Computed values

Q: What does DFT-PBEsol give for KGaSiS4 (I-4)?
A: The energy of formation is -0.89 eV/atom.

Q: What does SevenNet-0 (machine-learned potential) give for Zr5TiO3 (P31m)?
A: The energy of formation is -1.76 eV/atom.

Q: What does GAM give for ZnPbSn2P3Sb (P1)?
A: The lowest optical phonon at the zone centre (negative if imaginary) is 54.92 cm⁻¹.

Q: What does DFT-PBEsol give for Ba2Sr2Ag (P4/mmm)?
A: The resistivity times mean free path, ρλ (in the basal plane) is 32.69 10⁻¹⁶ Ω m², the resistivity times mean free path, ρλ (along c) is 28.36 10⁻¹⁶ Ω m², the Poisson's ratio (Hill average) is 0.281, the longitudinal speed of sound in a polycrystal is 2.680 km/s, the transverse speed of sound in a polycrystal is 1.479 km/s and the elastic Debye temperature is 133.1 K.

Q: What does DFT-PBEsol give for CaZrPd2 (P4/mmm)?
A: The computed band gap is 0.00 eV.

Task: estimate the DFT-HSE06 result for AuPbBi (F-43m).
Answer: volume 28.5 Å³/atom

Q: What does DFT (LDA) give for WMoRu2 (P4/mmm)?
A: The volume is 14.1 Å³/atom.

Q: What does r2SCAN-L give for ZrTiSi (P4/nmm)?
A: The volume is 17.6 Å³/atom.

Q: What does DFT (LDA) give for Hf2SnSSe5 (P3m1) (remark: doubtful: the gap is so narrow that the bands may be inverted)?
A: The mean electron mass is 0.41 m_e.

Task: estimate the DFT-PBEsol result for BaMgBiF (P4/nmm) ((001) plane strained biaxially by +1%) (remark: without LO-TO splitting).
Answer: top optical phonon 263 cm-1

Task: estimate the DFT-r2SCAN result for NaLi3B2F10 (C2/m) ((001) plane strained biaxially by +1%).
Answer: volume 10.8 Å³/atom

Q: What does DFT-PBEsol give for AgSbS (Pmn2_1) (cell parameters taken from CuSbS)?
A: The lowest optical phonon at the zone centre (negative if imaginary) is -28.48 cm⁻¹.

Task: estimate the DFT-r2SCAN result for Zr2RhZn (Fm-3m).
Answer: energy of formation -0.48 eV/atom

Q: What does r2SCANh+SOC give for SrCa3Te2S2 (Cmmm) (+1.5% biaxial (001) strain at constant perpendicular cell length)?
A: The computed smallest direct gap is 2.681 eV.

Task: estimate the SevenNet-0 (machine-learned potential) result for W3MoSe2Te6 (P3m1) (remark: doubtful: it includes the strain energy of another functional's geometry).
Answer: energy of formation -0.31 eV/atom

Task: estimate the HISS result for Sr4As2ClBr (P2/m) ((100) plane strained biaxially by +2%).
Answer: computed band gap 2.27 eV

Q: What does DFT-HSE06 give for LiNbO3-type ZnPbO3?
A: The computed band gap is 1.33 eV.

Q: What does DFT-HSE06 give for Cu3Sn4 (C2/m)?
A: The density of states within about 0.2 eV of the Fermi level is 0.312 states/eV per atom.

Task: estimate the DFT-PBEsol result for ZnTiPt6 (P4/mmm).
Answer: energy of formation -0.67 eV/atom

Q: What does DFT-PBEsol give for Ti2TaGeSi5 (C2)?
A: The energy of formation is -0.61 eV/atom.

Task: estimate the DFT-r2SCAN result for RhNiZn2 (P4/mmm).
Answer: lowest optical phonon at the zone centre (negative if imaginary) 87.13 cm⁻¹, resistivity from phonons at 300 K (in the basal plane) 4.156 μΩ cm, resistivity from phonons at 300 K (along c) 4.612 μΩ cm, electron-phonon coupling constant λ 0.092 and electrons' mean free path at 300 K 33.39 nm

Q: What does DFT-PBEsol give for CsRbPbZn2S4 (Cm)?
A: The mean electron mass is 0.48 m_e.

Q: What does G0W0+BSE give for NBrCl (P-1)?
A: The binding energy of the lowest direct exciton is 1.867 eV, the energy of the lowest bright exciton is 4.226 eV and the refractive index at 589 nm with excitons is 1.931.

Task: estimate the DFT-r2SCAN result for C2CuN2S2 (P21/c) (remark: doubtful: it includes the strain energy of another functional's geometry).
Answer: energy of formation 0.22 eV/atom